Calculated properties

activated complex through which GeCl₄ and SiH₃N(CH₃)₂ exchange ligands in the gas phase to form GeCl₃N(CH₃)₂ and SiH₃Cl, singlet pathway by ωB97X-D3(BJ) → length of the developing silicon–chlorine bond 2.33 Å, forming-bond Si-Cl Mayer BO 0.65
activated complex through which InCl₃ and SiH₂Cl₂ exchange ligands in the gas phase to form InHCl₂ and SiHCl₃, singlet pathway by ωB97X-D3(BJ) → length of the developing silicon–chlorine bond 2.37 Å, forming-bond Si-Cl Mayer BO 0.65